Computed values

An In atom (bonded to 6 O; 2.76 Å from the defect) at interstitial H (charge +1; as a hydroxyl; nearest metals Ga at 2.3 Å, Ga at 2.3 Å, Zn at 2.7 Å, In at 2.8 Å and Zn at 3.0 Å) in a-In–Ga–Zn–O with cation ratio In:Ga:Zn = 2:1:2 was studied in LAK on r²SCAN geometries (remark: such values missed their lab check, which had only other elements; a learned potential made the glass), where its ¹¹⁵In C_Q equals -78 MHz.
one Mo atom on free-standing monolayer 1H-MoS2 with Re in place of one Mo was studied in rev-vdW-DF2 on r²SCAN+rVV10 geometries (remark: the same calculation in r2SCAN+rVV10 missed its lab check; a lower state that displaces an atom of the sheet isn't counted), where its maximum binding energy over all sites, relative to the free atom (positive = bound) equals 3.52 eV and its energy change from an adatom on the pristine sheet to the most stable site equals -1.81 eV.
Within DFT (r2SCAN), an O atom (bonded to 1 In and 3 Zn; 2.47 Å from the defect) at interstitial H (charge -1; as H on metal; nearest metals Zn at 1.6 Å, Zn at 1.8 Å, Zn at 1.8 Å, Zn at 2.5 Å and Zn at 3.3 Å) in a-In-Zn-O (cation ratio In:Zn = 1:3) (remark: such values missed their lab check; a learned potential made the glass; usually not the lowest form at this charge) is found to have a ¹⁷O NMR quadrupolar coupling parameter C_Q of 1.74 MHz and a η_Q of 0.71.
Al-substituted wurtzite Ga0.75Sc0.25N (8.33% cation-site substitution) (no applied stress, one quasirandom Ga32Sc12Al4N48 supercell, single-domain homogeneous reversal by way of the h-BN-type structure) was studied in DFT (r2SCAN) (remark: not checked against measurements), where its ferroelectric switching energy barrier equals 264.7 meV per formula unit and its E_reversed − E_initial (dopants fixed in place) equals 0.3 meV per formula unit.
Within PBEsol (partly with r²SCAN force constants) + T-matrix and Boltzmann transport, Sb at the Al position in sapphire (Al2O3) (orientationally averaged, 1×10²⁰ cm⁻³ defects in the -2 charge state, Sb displaced from the lattice site on relaxation, without phonon–carrier scattering) (remark: the same calculation in r2SCAN missed its lab check on dopants that give free carriers; the defect's scattering is probably a little low; may not be converged in the phonon mesh; the change in the bonds probably reaches beyond the atoms calculated) is found to have a phonon thermal conductivity k_ph at 300 K for a Casimir length of 20 nm of 9.07 W m-1 K-1, a phonon thermal conductivity k_ph at 300 K for a Casimir length of 100 nm of 13.1 W m-1 K-1 and a phonon thermal conductivity k_ph at 300 K for a Casimir length of 1000 nm of 18.3 W m-1 K-1.
An In atom (bonded to 6 O; 2.78 Å from the defect) at an O vacancy holding two H (charge +2; as one H on metal and a hydroxyl; the missing O was bonded to 4 In; nearest metals In at 2.1 Å, In at 2.2 Å, In at 2.3 Å, In at 2.7 Å and In at 3.6 Å) in a-In–Ga–Zn–O with cation ratio In:Ga:Zn = 4:1:1 was studied in LAK on r²SCAN geometries (remark: such values missed their lab check, which had only other elements; a learned potential made the glass; includes a lasting rearrangement of the glass), where its ¹¹⁵In C_Q equals 114 MHz.
Ru on an Al site at the Σ5 (310)[001] symmetric tilt grain boundary of θ-phase CuAl2 (one impurity atom per 0.91 nm²) was studied in RPBE (remark: not checked against measurements), where its energy change on moving the solute from a substitutional site in bulk CuAl2 to the most stable segregation site equals -0.73 eV.
Within HSE06 on r²SCAN geometries, an O atom (bonded to 2 In and 2 Ga; 2.94 Å from the defect) at an O vacancy holding two H (charge 0; as two H on metals; the missing O was bonded to 3 In and 1 Zn; nearest metals In at 2.1 Å, In at 2.3 Å, Zn at 2.3 Å, In at 2.4 Å and Zn at 2.9 Å) in InGaZnO4 in the amorphous phase (remark: such values missed their lab check; a learned potential made the glass; includes a lasting rearrangement of the glass) is found to have a ¹⁷O NMR quadrupolar coupling parameter C_Q of 2.19 MHz.
Within ωB97M-V//ωB97X-D3(BJ), the gas-phase dissociation InHMe⁻ → InMe⁻ + H (remark: not checked against measurements) is found to have a 0 K dissociation energy of 2.57 eV.
Bis(ethylcyclopentadienyl)ruthenium adsorbed on a full inhibitor layer of (3-aminopropyl)triethoxysilane (bound by APTES + H* → SiC7H18NO2* + C2H6O; 1.4 per nm²) on amorphous SiO2 with 4.1 OH per nm² (1.45 nm² cell, gas at 10 Pa) was studied in transition-state theory on HSE06-D3(BJ)//r²SCAN+rVV10 (remark: not checked against measurements; one patch of a glass that a learned potential made; the slab has a lower form; with estimated vibrations), where its log10 θ_mol,eq (fractional, non-reactive) at 250 °C equals -6.6.
the gas-phase dissociative ionization e⁻ + W(CF3)Cl5 → WCl5 + CF3⁺ + 2 e⁻ was studied in ωB97M-V//ωB97X-D3(BJ) (remark: not checked against measurements), where its thermochemical threshold E_th(0 K) equals 9.72 eV.
An O atom (of a hydroxyl; neighbours Zn at 1.92 Å (which has 4 O), Zn at 2.07 Å (4 O), Zn at 2.09 Å (4 O); H at 0.997 Å; 1.0 Å from the defect) at interstitial H (charge +1; as a hydroxyl; nearest metals Zn at 2.3 Å, Zn at 2.4 Å, Zn at 2.5 Å, Zn at 2.7 Å and Zn at 3.0 Å) in a-Ga-Zn-O (cation ratio Ga:Zn = 1:5) was studied in LAK on r²SCAN geometries (remark: such values missed their lab check; a learned potential made the glass), where its ¹⁷O NMR quadrupolar coupling parameter C_Q equals -4.70 MHz and its η_Q equals 0.68.